Simulation summary

orthorhombic RuIr3Si8 [#65]
functional: PBEsol
DOS within ~0.4 eV of E_F: 0.428 states/eV per atom

cubic HfFe2 [#227]
functional: PBE
DOS within ~0.4 eV of E_F: 0.857 states/eV per atom
DOS spin polarization near E_F: -9.52 %
maximum local spin moment: 1.775 μ_B

CsCl-type LiMg
functional: AM05
DOS within ~0.4 eV of E_F: 0.413 states/eV per atom

tetragonal MnCoFe3Ni3 [#115]
functional: PBE
DOS within ~0.4 eV of E_F: 1.118 states/eV per atom
DOS spin polarization near E_F: -34.24 %
maximum local spin moment: 2.790 μ_B

trigonal NbWSSe3 [#156], substitutional As on the Se site (site 3 of 6), 4.17% As
functional: rev-vdW-DF2
DOS within ~0.4 eV of E_F: 0.509 states/eV per atom

TaMoS2Se2 [P3m1], Nb substituting for Ta, 1 in 4
functional: PBE+D3(BJ)
remark: doubtful
DOS within ~0.4 eV of E_F: 0.360 states/eV per atom

TiMoAl4 [Amm2], neutral Al vacancy (site 2 of 4), under -1% of biaxial strain in the (010) plane (on the ordered crystal's own axes), 36-atom cell
functional: AM05
DOS within ~0.4 eV of E_F: 0.613 states/eV per atom

orthorhombic Co2PtNiAl4 [#38]
functional: r2SCAN
DOS within ~0.4 eV of E_F: 0.242 states/eV per atom
DOS spin polarization near E_F: 19.46 %
maximum local spin moment: 1.172 μ_B

TaNbVN3 [P3m1]
functional: PBE
DOS within ~0.4 eV of E_F: 0.147 states/eV per atom

monoclinic HfTaTe4 [#10]
functional: r2SCAN+D3(BJ)
DOS within ~0.4 eV of E_F: 0.448 states/eV per atom

rhombohedral LiPtF6 [#148]
functional: PBEsol
DOS within ~0.4 eV of E_F: 0.599 states/eV per atom

tetragonal SnO, substitutional Cu on the Sn site, under -0.75% of biaxial strain in the (001) plane, 1 in 16
functional: vdW-DF-C09
DOS within ~0.4 eV of E_F: 0.139 states/eV per atom
net spin magnetic moment per cell: 0.000 μ_B
maximum local spin moment: 0.000 μ_B

tetragonal RuCuAl4 [#97], neutral Cu monovacancy, 24-atom cell
functional: r2SCAN
DOS within ~0.4 eV of E_F: 0.465 states/eV per atom

cubic Nb3Ir [#223]
functional: PBEsol
DOS within ~0.4 eV of E_F: 0.759 states/eV per atom

monoclinic HfVO4 [#7]
functional: PBEsol
DOS within ~0.4 eV of E_F: 0.359 states/eV per atom
DOS spin polarization near E_F: 96.03 %
maximum local spin moment: 0.988 μ_B

Cu, neutral N interstitial defect, 27-atom cell
functional: RPBE
DOS within ~0.4 eV of E_F: 0.306 states/eV per atom